Task: estimate the PBEsol on r2SCAN+rVV10 geometries result for an m-ZrO₂ (-111) slab in vacuum (P21/c, 6 cation layers) (2×1, bare, 2 Y for Zr and 1 O vacancy per cell (89 Å²), dopants in the cation layer just beneath the outermost one) (remark: the same calculation in r2SCAN+rVV10 missed its lab check; includes a move of the O vacancy to the surface).
Answer: E_seg (vs. film center, negative = favorable) -0.284 eV per Y

Q: What does r2SCAN+rVV10 give for an unsupported (001) nanosheet comprising 6 cationic layers of antipolar Pbca-Hf₀.₅Zr₀.₅O₂ (indices on the 10.0×5.2×5.1 Å cell, Hf/Zr in alternate planes, no passivation, 2 Y_Hf and 1 V_O per 53 Å² supercell, dopants in the top cation layer) (remark: this method missed its lab check; includes a lasting rearrangement of the host; includes a rearrangement of a face with the dopants in the middle)?
A: The E_seg (vs. film center, negative = favorable) is -0.718 eV per Y.